Formula  System  Method  Remark  Quadrupole coupling eQVzz/h of ⁹³Nb [MHz]
baddeleyite (zirconia)  niobium-for-zirconium substitution paired with a fluorine-for-oxygen substitution, charge +1, spin 1/2, on the O site with 3 Zr at a mean 2.09 Å, about C1 symmetry, nucleus: Nb with 6 O at 1.99 to 2.22 Å and 1 F at 2.23 Å, part of the defect and with the most spin  PBEsol on HSE06 geometries  not checked against measurements  91.1